Crystal & Symmetry & Case & Theory & Result \\
\hline
hexagonal lithium hafnium sulfide LiHfS$_{2}$ & P6$_{3}$/mmc, hexagonal & - & rev-vdW-DF2 & E$_{f}$ -1.61 eV/atom \\
rhombohedral Ti$_{4}$Ta$_{3}$C$_{4}$N$_{3}$ & R$\bar{3}$m, rhombohedral & - & r2SCAN & density ρ 9.48 g/cm³; E$_{hull}$ (compound itself excluded from the hull) 29 meV/atom; cohesive energy of the solid 7.51 eV/atom; DOS at E$_{F}$ 0.36 per eV per atom \\
rhombohedral CdGa$_{4}$ON$_{4}$ & R3m, rhombohedral & - & r2SCAN & density ρ 6.44 g/cm³; E$_{hull}$ (compound itself excluded from the hull) 36 meV/atom; cohesive energy of the solid 4.16 eV/atom \\
GaAlN2 & Pna21 & - & HSE06 & theoretical band-gap energy 4.44 eV \\
trigonal calcium titanium tantalum nitride Ca$_{4}$Ti$_{2}$Ta$_{3}$N$_{9}$ & P$\bar{3}$m1, trigonal & - & r2SCAN & E$_{f}$ -1.53 eV/atom \\
TiSn7O16 & Immm & - & r2SCAN & theoretical band-gap energy 2.33 eV \\
monoclinic zinc aluminum titanium nitride ZnAl$_{2}$TiN$_{4}$ & Pc, monoclinic & - & r2SCAN & hydrostatic piezoelectric charge coefficient 1.2 pC/N; maximum shear piezoelectric coefficient 7.0 pC/N; largest squared coupling factor of the thickness-shear mode 4.3 % \\
hexagonal BAs & P6$_{3}$mc, hexagonal & carriers: holes & full matrix elements in PBEsol, on HSE06's bands & μ$_{h}$ from full matrix elements 3700 cm²/(V s) \\